VHfTaO$_{6}$ (vanadium hafnium tantalum oxide) [P4$_{2}$nm, tetragonal] / DFT (PBEsol) (remark: without LO-TO splitting) / maximum zone-center phonon frequency (no LO-TO splitting): 790 1/cm